DFT results

Q: What does GGA-PBEsol give for TiNbCoSi2 (I-4m2) (at 2.5 GPa)?
A: The lowest optical phonon at the zone centre (negative if imaginary) is 59.04 cm⁻¹.

Q: What does rVV10 give for copper aluminum diselenide (P4₂/m)?
A: The lowest optical phonon at the zone centre (negative if imaginary) is 49.41 cm⁻¹, the mean lattice thermal conductivity at 300 K is 1.882 W/(m K), the lattice thermal conductivity across the c axis at 300 K is 1.195 W/(m K), the lattice thermal conductivity along the c axis at 300 K is 3.257 W/(m K) and the mean lattice thermal conductivity at 300 K with a single isotope of each element is 1.900 W/(m K).

Task: estimate the r²SCAN result for K₂EuCdBiSb (I2₁2₁2₁).
Answer: lowest optical phonon at the zone centre (negative if imaginary) 44.87 cm⁻¹

Task: estimate the HSE result for BaPt₂Zn₃ (P6/mmm).
Answer: lowest optical phonon at the zone centre (negative if imaginary) 67.32 cm⁻¹